First-principles data

Calculations on Hf4Ge2CN [P-3m1] with DFT-r2SCAN yield a field gradient Vzz (Ge) of -18.0 ×10²¹ V/m², a field gradient's asymmetry (Ge) of 0.00, a quadrupole coupling size (Ge) of 85.1 MHz, a highest NQR line (Ge) of 14.2 MHz, a field gradient Vzz (C) of 0.25 ×10²¹ V/m² and a field gradient's asymmetry (C) of 0.00.
With r2SCAN+rVV10, we obtain for ZnIn2Te3S [P1] a shear modulus of 17.8 GPa, a Young's modulus of 45.2 GPa, a Poisson ratio of 0.27, a density of 5.43 g/cm³, a hydrostatic bulk modulus of 32.2 GPa and a universal anisotropy index of 1.3.